Task: estimate the DFT (r2SCAN) result for La₃InHf₅Se₃S₁₀ (space group C2/m, #12).
Answer: bulk modulus B 47 GPa

Q: What does r2SCAN+rVV10 give for K₂Na₄Sr₁₂O₁₅ (space group I4/mmm, #139)?
A: The bulk modulus B is 73 GPa.

Task: estimate the DFT (r2SCAN) result for HfZrN₂IBr (space group Pm, #6).
Answer: bulk modulus B 30 GPa

Q: What does DFT (r2SCAN) give for LiCu₄In (space group F4̄3m, #216)?
A: The bulk modulus B is 103 GPa.